Calculated properties

| formula | space group | system | theory | remark | result |
|---|---|---|---|---|---|
| AlBaF6Li | P312 | neutral F-site vacancy (V(F)), 27-atom supercell, referenced to the pure elements | DFT (PBEsol) | - | defect formation enthalpy ΔHf 6.63 eV |
| CaCuRuSi2 (100) | I-4m2 | slab thickness = 8.0 Å | DFT (LDA) | - | mean density of states in a window of roughly ±0.2 eV centred on EF 0.610 states/eV per atom |
| Co2SnZr2 (110) | Cmmm | slab thickness = 3.7 Å | DFT (r2SCAN) | - | work function Φ 3.39 eV |
| BiPu2Sb | P4/mmm | - | DFT (PBEsol) | - | net spin moment 2.52 μB per atom |
| ZrAsS | C2/m | neutral Zr vacancy, 30-atom cell | rMS-RPBEl | - | mean density of states in a window of roughly ±0.4 eV centred on EF 0.273 states/eV per atom |
| CsHNaP | P3m1 | Ca dopant on a Na site (Ca(Na)), substituted fraction x = 1/9 | DFT (LDA) | doubtful: the moment doesn't fit the electron count, so bands are partly filled on this k-mesh | net spin magnetization integrated over the cell 0.527 μ_B; maximum spin magnetic moment on a single atom 0.031 μ_B |
| In2N4ScY | I-4m2 | - | DFT (r2SCAN) | - | V/N 12.9 Å³ per atom |
| Ag4In4Se5Te3 | P1 | - | hybrid DFT (HSE06) | - | E_mix (ref. AgInSe2 and AgInTe2, both Pna21) 10.13 meV per atom |